Crystal, System, Method, Remark, "Energy of the saddle point relative to the starting site, without zero-point energy [eV]"
outward fluorine transport at the (100)-oriented copper surface, "the most weakly bound atom of an adsorbed layer of 10.2 F atoms/nm² (6 per cell), with the others left on the surface, from its most stable site 2.15 to 4.3 Å deep to that on the surface", r2SCAN+rVV10 on rescaled rev-vdW-DF2 geometries, "not checked against measurements; a host atom moved far off its site; metastable, as a structure with a displaced host atom lies lower; a lower route may have been missed; the saddle leads to a state with another adatom moved; not the effective barrier, as the route passes a lower minimum that would trap the atom", 0.05
outward transport of sulfur atoms at the CoSi2 (111) facet terminated by silicon, "2.0 S nm⁻², initial state: lowest-energy site 2.58–5.16 Å deep, final state: lowest-energy site ≤ 2.58 Å deep", RPBE on rescaled rev-vdW-DF2 geometries, "not checked against measurements; the thin clean slab is slightly more stable with its upper planes slid; metastable, as a structure with a displaced host atom lies over 1 eV lower; the saddle leads to a state with a displaced host atom; not the effective barrier, as the route passes a lower minimum that would trap the atom", 0.18
out-diffusion of N at the C54-TiSi2(131) surface terminated by both Si and Ti, "axes a < b < c, the most weakly bound atom of an adsorbed layer of 9.5 N atoms/nm² (7 per cell), with the others left on the surface, from its most stable site 2.15 to 4.3 Å deep to that up to 2.15 Å deep", BEEF-vdW on rescaled rev-vdW-DF2 geometries, "not checked against measurements; the layer reconstructs the surface, and other reconstructions may be lower; not the effective barrier, as the route passes a lower minimum that would trap the atom", 0.08
inward hopping of P at the Si termination of tetragonal WSi2(112), "1.2 P/nm², most stable site at depth ≤ 2.15 Å → most stable site at 2.15–4.3 Å depth", BEEF-vdW on rescaled rev-vdW-DF2 geometries, "not checked against measurements; a host atom moved far off its site; metastable, as a structure with a displaced host atom lies over 1 eV lower; the saddle leads to a state with a displaced host atom; not the effective barrier, as the route passes a lower minimum that would trap the atom", 2.01
outward transport of fluorine atoms at the ScSi (010) facet terminated by scandium, "axes c < a < b, weakest-bound atom of a 5.2 F atoms/nm² adlayer (3 per cell), others kept on the surface, from its most stable site 2.15–4.3 Å deep to its most stable site within 2.15 Å below the surface", rev-vdW-DF2, "not checked against measurements; not the effective barrier, as the route passes a lower minimum that would trap the atom", 1.72
outward diffusion of H at the TiN(100) surface, "the most weakly bound atom of an adsorbed layer of 9.8 H atoms/nm² (7 per cell), with the others left on the surface, from its most stable site up to 2.15 Å deep to that on the surface", r2SCAN+rVV10 on rescaled rev-vdW-DF2 geometries, "not checked against measurements; metastable, as a structure with two adatoms bonded lies lower; the saddle leads to a state with another adatom moved; not the effective barrier, as the route passes a lower minimum that would trap the atom", 0.84
outward diffusion of S at the Si-terminated ZrSi2(021) surface, "axes c < a < b, 1.6 S atoms/nm², from its most stable site 2.58 to 5.16 Å deep to that up to 2.58 Å deep", RPBE on rescaled rev-vdW-DF2 geometries, "not checked against measurements; metastable, as a structure with a displaced host atom lies over 1 eV lower; a lower route may have been missed; the saddle leads to a state with a displaced host atom; not the effective barrier, as the route passes a lower minimum that would trap the atom", 0.08
penetration of atomic oxygen into the silicon-terminated (10-12) surface of TaSi2, "5 O adatoms per cell (4.9 per nm²), the least tightly bound one going from its lowest-energy absorbed state up to 2.15 Å deep to the lowest-energy one 2.15–4.3 Å deep, the rest staying on the surface", BEEF-vdW on rescaled rev-vdW-DF2 geometries, "not checked against measurements; not the effective barrier, as the route passes a lower minimum that would trap the atom", 2.46
P outdiffusion at Ir(211) (stepped surface), "1.4 P nm⁻², initial state: lowest-energy site 2.15–4.3 Å deep, final state: lowest-energy site ≤ 2.15 Å deep", BEEF-vdW on rescaled rev-vdW-DF2 geometries, "not checked against measurements; metastable, as a structure with a displaced host atom lies over 1 eV lower; the saddle leads to a state with a displaced host atom; not the effective barrier, as the route passes a lower minimum that would trap the atom", 0.13
outward transport of oxygen atoms at the RuAl (100) facet terminated by aluminum, "least tightly bound of 4 adsorbed O per cell (5.6 per nm²), returning to its most stable surface site from its most stable site up to 2.15 Å below, with the others kept on the surface", rev-vdW-DF2, "not checked against measurements; metastable, as a structure with another adatom moved lies lower; the saddle leads to a state with another adatom moved; not the effective barrier, as the route passes a lower minimum that would trap the atom", 0.19
outward migration of B at the Si-terminated (10-11) surface of hexagonal MoSi2, "from the preferred subsurface site in the top 2.15 Å to the preferred adsorption site, at 1.4 B atoms per nm²", BEEF-vdW on rescaled rev-vdW-DF2 geometries, "not checked against measurements; not the effective barrier, as the route passes a lower minimum that would trap the atom", 0.76
F migration toward the surface in the Al-terminated γ-TiAl(110) slab, "indices of the four-atom cell, the most weakly bound atom of an adsorbed layer of 4.4 F atoms/nm² (3 per cell), with the others left on the surface, from its most stable site 2.15 to 5 Å deep to that up to 2.15 Å deep", r2SCAN+rVV10 on rescaled rev-vdW-DF2 geometries, "not checked against measurements; the slab may have a lower magnetic state; not the effective barrier, as the route passes a lower minimum that would trap the atom", 0.55
inward diffusion of N at the Al-terminated θ-CuAl2(001) surface, "the most weakly bound atom of an adsorbed layer of 9.6 N atoms/nm² (7 per cell), with the others left on the surface, from its most stable site up to 2.15 Å deep to that 2.15 to 5 Å deep", BEEF-vdW on rescaled rev-vdW-DF2 geometries, "not checked against measurements; the layer reconstructs the surface, and other reconstructions may be lower; a whole plane shifted sideways, so it may depend on the slab's size; metastable, as a structure with another adatom moved lies lower; the saddle leads to a state with another adatom moved; not the effective barrier, as the route passes a lower minimum that would trap the atom", 1.36
outward F migration at the mixed Ru/Si termination of CsCl-type RuSi(110), "F coverage 9.6 nm⁻² (7 per cell), least strongly bound atom, lowest-energy site at depth 2.15–4.3 Å → lowest-energy subsurface site at depth ≤ 2.15 Å, others stay on the surface", RPBE on rescaled rev-vdW-DF2 geometries, "not checked against measurements; the saddle leads to a state with a displaced host atom; not the effective barrier, as the route passes a lower minimum that would trap the atom", 0.23
penetration of atomic chlorine into the silicon-terminated (011) surface of IrSi, "in the b < a < c setting, Cl surface density 1.3 atoms/nm², from the most stable site in the top 2.15 Å to the most stable site 2.15 to 4.3 Å below the surface", r2SCAN+rVV10 on rescaled rev-vdW-DF2 geometries, "not checked against measurements; a host atom moved far off its site; metastable, as a structure with a displaced host atom lies over 1 eV lower; a whole plane shifted sideways, so it may depend on the slab's size; a lower minimum on the outer side makes the barrier from there higher; the saddle leads to a state with a displaced host atom; not the effective barrier, as the route passes a lower minimum that would trap the atom", 0.74
outward hydrogen transport at the (111)-oriented platinum surface, "2.1 H nm⁻², initial state: lowest-energy site 2.15–4.3 Å deep, final state: lowest-energy site ≤ 2.15 Å deep", rev-vdW-DF2, "not checked against measurements; not the effective barrier, as the route passes a lower minimum that would trap the atom", 0.07